Computed values

## TiMn2Al(110) [Fm-3m], 8.3 Å film
r2SCAN results
remark: doubtful
magnetization M: 1.19 Bohr magnetons per atom

## K3F2Br [Immm]
r²SCAN+SOC results
remark: doubtful
directionally averaged hole effective mass (harmonic mean): 1.711 m₀

## Y3Cu2In3 [P-62m], (10-10) surface, 12.9 Å film
r2SCAN results
average nearest-neighbour interatomic distance: 2.842 Å
vertical distance between the film's topmost and bottommost nuclei: 11.36 Å
closest atom–atom distance: 2.702 Å

## ordered In0.5Ga0.5P(11-20) [R-3m], 8.0 Å film
PBEsol results
ionization energy: 4.99 eV

## RbAgInCl6(100) [C2], 13.8 Å film
HSE06 results
remark: doubtful: the gap is so narrow that the bands may be crossed or inverted
theoretical minimum direct energy gap: 0.117 eV

## Ni5CuAl4 [P4/mmm], (101) surface, 11.3 Å film
HSE06 results
mean density of states in a window of roughly ±0.2 eV centred on EF: 0.348 states/eV per atom

## GdMnSb2O8 [P2]
PBEsol results
mean atomic volume: 12.1 Å^3/atom

## Ti4Nb3Pt2 [P-3m1]
LDA results
mean density of states in a window of roughly ±0.2 eV centred on EF: 0.631 states/eV per atom

## W2Mo3S9Se [Cm], sheet, 1 layer
rVV10 results
theoretical minimum direct energy gap: 1.631 eV

## ZrTi2In5(100) [I4/mmm], 10.6 Å film
PET-OMat-S (machine-learned potential) results
surface energy: 1.05 J/m^2

## Sc4AsS2 [Cmcm]
MACE-MPA-0 (machine-learned potential) results
bulk modulus B: 98 GPa

## Ti2Cr2C3N [R-3m], (11-20) surface, 5.9 Å film
r2SCAN results
surface energy: 2.75 J/m^2